## rhombohedral Mg$_{3}$IrO$_{6}$ [R$\bar{3}$, rhombohedral], (0001) biaxial strain, ε$_{∥}$ = +2%, ε$_{⊥}$ = 0
MACE-MPA-0 (machine-learned potential) results
elastic strain energy: 7.478 meV atom⁻¹
average in-plane normal stress (+ tensile, − compressive): 5.110 GPa

## rock-salt NbC [Fm$\bar{3}$m, cubic], applied [110]–[001] shear of +2.25%
HISS results
elastic strain energy: 4.060 meV atom⁻¹
shear stress τ: 5.001 GPa